Simulation summary

Compound, Space group, Theory, Remark, Energy of mixing from KCl2 and RbCl2 in the C2/m structure [meV/atom]
RbKCl4, P-1, HSEsol, doubtful: it includes the strain energy of another functional's geometry, 3.982